Calculated properties

Formula	Symmetry	Theory	Adsorption energy of H2O by HSE06 [eV]
M-type lutetium orthotantalate (010)	C2/c	the study of adsorption in HSE06 (starting from r2SCAN's structures)	-0.83